First-principles data

1. BaCa2F6 (Immm), (010) face, d_slab = 8.7 Å: PBE+D3 (remark: doubtful: it includes the strain energy of another functional's geometry) surface energy 0.99 J/m2
2. SnSiGe2 (C2/m), (100) face, H-terminated 20.5 Å slab: AM05 (remark: doubtful: the gap is so narrow that the bands may be crossed or inverted) calculated electronic band gap 0.03 eV
3. cubic BaSnO3 (Pm-3m), Sr substitutional on Ba, sublattice concentration 1/8: SevenNet-0 (machine-learned potential) ΔE_sub 0.07 eV
4. Ta2O5, (010) film, about 13 Å thick, with Se for the outermost O: DFT (LDA) DOS near EF (about ±0.2 eV) 0.396 states/eV per atom
5. Zr2CS MAX phase, P substitutional on C, sublattice concentration 1/8: PET-OMat-S (machine-learned potential) ΔE_sub 0.25 eV
6. BeGeAsP (Pm), neutral Ge interstitial, 32-atom cell, from the pure elements: DFT-PBE formation energy 2.94 eV
7. SnSiO4 (Cmmm): DFT-PBEsol a-axis lattice constant 6.271 Å, b 6.433 Å, cell parameter along the c axis 2.953 Å, ρ 5.877 g cm⁻³, average nearest-neighbor distance 1.838 Å, mean nearest-neighbour (NN) distance of silicon for a coordination number of 6 1.830 Å
8. CdHfCl6 (R3): DFT (LDA) conduction-band effective mass 1.21 m₀
9. Ta3NbO10 (Pm), neutral O vacancy defect (site 8 of 10), 28-atom cell, μi = μi(pure element): DFT-PBEsol (remark: doubtful: it includes the strain energy of another functional's geometry) formation energy 6.02 eV
10. Hf2ZrC3 (Immm), (001) surface, 19.5 Å film: DFT (LDA) DOS near EF (about ±0.2 eV) 0.290 states/eV per atom
11. Ge2SnSiO8 (P1): LAK (remark: doubtful: it includes the strain energy of another functional's geometry) ΔE_mix vs. C2 GeSiO4 and C2 GeSnO4 -3.295 meV atom⁻¹
12. BC15, two-dimensional crystal, far configuration: MACE-MPA-0 (machine-learned potential) pair association energy (negative favors association) 0.005 eV
13. Sn2GeSi (R3m), (11-20) surface, 8.7 Å film, hydrogen-capped: DFT-HSE06 calculated electronic band gap 1.51 eV
14. CaScPt4 (F-43m), Na substitutional on Ca, sublattice concentration 1/4: DFT-PBEsol DOS near EF (about ±0.4 eV) 0.657 states/eV per atom
15. WMo (P21/m), (001) face, d_slab = 15.4 Å: DFT-r2SCAN DOS near EF (about ±0.2 eV) 0.600 states/eV per atom
16. Sc2GaN3 (P-3m1), (10-10) face, d_slab = 8.1 Å: DFT-PBE (remark: doubtful: it includes the strain energy of another functional's geometry) surface energy 2.78 J/m2
17. HfSiO4 (Cmmm), Sb substitutional on Si, sublattice concentration 1/4: MACE-MPA-0 (machine-learned potential) ΔE_sub 3.62 eV
18. In4GaP3As2 (R3m), (11-20) face, d_slab = 6.2 Å: LAK E_vac − E_CBM 4.51 eV
19. YSc2N3 (Cmcm), (001) face, d_slab = 9.3 Å: DFT-r2SCAN E_vac − E_CBM 2.79 eV
20. Sr2GaSbO6 (I4/m), (100) surface, 8.3 Å film: MACE-MPA-0+D3(BJ) (machine-learned potential) surface energy 1.38 J/m2
21. La2Y2N3F3 (Pm): SevenNet-l3i5 (machine-learned potential) bulk modulus 85 GPa
22. TiZrO4 (I-4m2): DFT-r2SCAN cell volume per atom 12.9 Å^3/atom
23. LiScO2 (P41212), (001) face, d_slab = 4.9 Å: DFT-PBEsol IP 4.92 eV
24. V2Mn (P-3m1): DFT-PBE calculated electronic band gap 0.00 eV
25. Pt4SeS7, neutral S vacancy defect (site 3 of 3) in a sheet, calculated in a cell of 36 atoms: DFT-PBEsol (remark: doubtful) E_vac − E_CBM 5.22 eV
26. PtNiGe2 (P21/m), (010) face, d_slab = 7.2 Å: DFT (LDA) work function Φ 4.80 eV
27. Ga2AlPAs2 (I-4m2), (100) surface, 5.9 Å film: HSE06@PBE E_vac − E_CBM 4.76 eV
28. ZrMoSe4 (P-6m2): GFN1-xTB (tight binding) (remark: doubtful: it relaxed to a cell whose proportions differ from the given one's by over 8%) DOS near EF (about ±0.4 eV) 0.417 states/eV per atom
29. HgMg3Zn2S4Se2 (Cm): DFT-r2SCAN cell volume per atom 23.2 Å^3/atom
30. PtPdSi2 (P21/m), (010) face, d_slab = 5.3 Å: DFT-PBEsol average nearest-neighbor distance 2.382 Å, slab thickness between the outermost nuclei 3.422 Å, shortest nearest-neighbor distance 2.356 Å
31. Pt4SSe6Te (P3m1), Cl substituting for Se (site 3 of 6), 1 in 24: optB88-vdW (remark: doubtful: it includes the strain energy of another functional's geometry) ΔE_sub 0.04 eV
32. AlNbO4 (Pnc2), (010) surface, 11.5 Å film: DFT-PBEsol calculated Eg (direct) 3.059 eV